First-principles data

0.25 ML O(hcp)/Ru(0001) in the (2×2) phase, reaction H2 → H* + H* (on the surface's metal atoms), 1.01 nm² cell
functional: rev-vdW-DF2//r2SCAN+rVV10
remark: not checked against measurements
ΔE_r for forming the adsorbed products from the non-interacting reactants, with the surface annealed: -0.68 eV

a-Si₃N₄ with 4.3 NH₂/nm² and 4.3 NH/nm², reaction [C2H3O2]* + MoCl5 → Cl* + [C2H3O2]MoCl4 at a full inhibitor layer of acetic acid (bound by AcOH + NH2* → C2H3O2* + NH3; 4.3 per nm²), 1.16 nm² cell
functional: optB88-vdW//r2SCAN+rVV10
remark: not checked against measurements; its edge-sharing tetrahedra may be unusually reactive; one patch of a glass that a learned potential made; the slab has a lower form
energy change of reaction from isolated reactants to adsorbed products: -0.50 eV
reaction energy from the separated reactants to the separated products: 0.05 eV

reaction CNH2* → NH2* + C* on Ni/Si-terminated NiSi(010) (axes b < a < c)
functional: rev-vdW-DF2
remark: not checked against measurements
reaction energy at infinite separation of the adsorbed species: -0.33 eV

the reaction Al(CH3)2Cl* + ScI3* → Al(CH3)2ClI* + ScI2* on Al/Sc-terminated Al3Sc(111)
functional: rev-vdW-DF2
remark: this method puts whole depositions too far uphill
reaction energy at infinite separation of the adsorbed species: 1.04 eV

*Ir(CH₂CHCH₂)₂ + *O → *Ir(CH₂CHCH₂) + *CH₂CH(CH₂)O on Ir(211)
functional: RPBE//rev-vdW-DF2
remark: this method puts whole depositions too far uphill
reaction energy at infinite separation of the adsorbed species: 0.60 eV

reaction CH* → C* + H* on N-terminated ε-TaN(10-11)
functional: optB88-vdW//rev-vdW-DF2
remark: not checked against measurements
reaction energy at infinite separation of the adsorbed species: 0.54 eV

reaction Ti(NH)I₄* + H* → Ti(NH)I₃* + HI* on the N/Ti-terminated TiN(100) surface
functional: RPBE//rev-vdW-DF2
remark: this method puts whole depositions too far uphill
reaction energy at infinite separation of the adsorbed species: 0.20 eV

reaction Mo(CH2CHCH2)Cp(CO)2* + O* → Mo(CH2CHCH2)Cp(CO)* + CO2* on Mo(321)
functional: rev-vdW-DF2
remark: this method puts whole depositions too far uphill
reaction energy at infinite separation of the adsorbed species: 0.51 eV

clean Ge(111)-(2×2) with adatoms, reaction BH3(g) → BH2* + H* (dissociative adsorption; BH2 goes to the Ge rest atom and H to the Ge adatom) at an adatom and the nearest rest atom (bare Ge and bare Ge), 1.66 nm² cell
functional: RPBE//r2SCAN+rVV10
remark: not checked against measurements; other bonds change too
reaction energy with the separated reactants as the zero of energy, to the product: -0.08 eV

hydrogen-terminated Si(001)-2×1 surface with SB steps in the rebonded configuration, reaction SiHSiH3(g) + H* → SiH2(SiH3)* (insertion in a surface bond) at a surface Si atom that is rebonded to a step, 4.73 nm² cell
functional: rev-vdW-DF2//r2SCAN+rVV10
remark: not checked against measurements; a structure isn't fully relaxed
reaction energy with the separated reactants as the zero of energy, to the product: -2.84 eV

model SiOCH: methylated a-SiO₂, 2.8 Si-CH₃ nm⁻², 1.4 OH nm⁻², reaction O-H* + Ru(acac)2(CO)2 → O-Ru(acac)(CO)2* + Hacac (Ru(acac)2(CO)2 = bis(acetylacetonato)dicarbonylruthenium), 1.45 nm² cell
functional: ωB97M-V//r2SCAN+rVV10
remark: not checked against measurements; one patch of a glass that a learned potential made; the slab may have a lower form
energy change of reaction from isolated reactants to adsorbed products: -0.79 eV
reaction energy from the separated reactants to the separated products: 1.16 eV
energy of the separated products relative to the separated reactants, with surface annealing: 0.82 eV
energy of desorption of the volatile product: 1.94 eV

W(110) with a terrace O coverage of 0.9 nm⁻², etch step *W + *O → WO(g) (the W is an adatom, and takes O from the terrace), 1.13 nm² cell
functional: RPBE//r2SCAN+rVV10
remark: not checked against measurements
reaction energy to the adsorbed products, before desorption: 0.81 eV
reaction energy to the most stable adsorbed product state found: 0.36 eV

reaction Mo((CH3)3CN)(NH2)* → Mo((CH3)3CN)(NH)* + H* on Mo/N-terminated β-Mo2N(001)
functional: optB88-vdW//rev-vdW-DF2
remark: this method puts whole depositions too far uphill; the program warned about an electronic state
reaction energy at infinite separation of the adsorbed species: 0.03 eV

I atom transfer from adsorbed SiHI₂ to the Si-terminated (112) surface of tetragonal WSi₂, leaving SiHI*
functional: r2SCAN+rVV10//rev-vdW-DF2
remark: not checked against measurements
reaction energy at infinite separation of the adsorbed species: -0.66 eV

the reaction SiH2F* → SiHF* + H* on Si-terminated TaSi2(10-12)
functional: RPBE//rev-vdW-DF2
remark: not checked against measurements; the surface itself rearranges
reaction energy at infinite separation of the adsorbed species: -0.21 eV

bond scission of adsorbed CH₃C that gives CH₂C* and H* on platinum (111)
functional: rev-vdW-DF2
remark: not checked against measurements
reaction energy at infinite separation of the adsorbed species: 0.35 eV

*Rh(CH₂CHCH₂)(CO)₂ + *H → *Rh(CO)₂ + *CH₃CHCH₂ on Rh(211)
functional: RPBE//rev-vdW-DF2
remark: this method puts whole depositions too far uphill
reaction energy at infinite separation of the adsorbed species: -0.22 eV

vitreous TiO₂, reaction Ti-O + HF → Ti-F + H-O of one molecule with one Ti-O bond, mean over 3 typical bonds
functional: PBE0-D3(BJ) on r2SCAN+rVV10 geometries
remark: the same calculation in r2SCAN+rVV10 missed its lab check on reaction energies; a learned potential made the glass; the search is unsure in glasses with a metal; many such bonds gave no path; at some sites the attacked bond doesn't fully break
net reaction energy E_rxn (reference: molecule in vacuum and empty glass matrix, negative values favorable): 0.10 eV

splitting of surface-bound C₂H₆ into 2 surface-bound CH₃ fragments on aluminum-terminated Al₃Ta(110)
functional: r2SCAN+rVV10//rev-vdW-DF2
remark: not checked against measurements
reaction energy at infinite separation of the adsorbed species: 0.23 eV

CH₃N(CH₂)CH₃* dissociation to CH₃N(CH₂)CH₂* + H* on the IrAl(110) surface exposing both Al and Ir
functional: RPBE//rev-vdW-DF2
remark: not checked against measurements
reaction energy at infinite separation of the adsorbed species: -0.35 eV

the reaction SiO* → O* + Si* on Si-terminated tetragonal MoSi2(112)
functional: rev-vdW-DF2
remark: not checked against measurements; the surface itself rearranges
reaction energy at infinite separation of the adsorbed species: 0.06 eV

Si(CH₃)(CHCH₂)* → SiCHCH₂* + CH₃* on Al-terminated θ-CuAl₂(001)
functional: r2SCAN+rVV10//rev-vdW-DF2
remark: not checked against measurements
reaction energy at infinite separation of the adsorbed species: 0.53 eV

clean silicon (001) 2×1 surface under an equibiaxial in-plane strain of +1.5%, reaction Al (adatom) + Si (top layer) → Al (top layer) + Si (adatom) (an adatom's exchange into the top layer), 2.44 nm² cell
functional: RPBE//r2SCAN+rVV10
remark: not checked against measurements; a bare dimer is flat rather than buckled in some state; on this stretched face a flat dimer may be lower
reaction energy ΔE: 0.46 eV
ΔE_rxn, product at the best site found: 0.17 eV

NH* + O* → OH* + N* on the Ni-terminated δ-Ni₂Si(100) surface (b < a < c)
functional: RPBE//rev-vdW-DF2
remark: not checked against measurements
reaction energy at infinite separation of the adsorbed species: 0.54 eV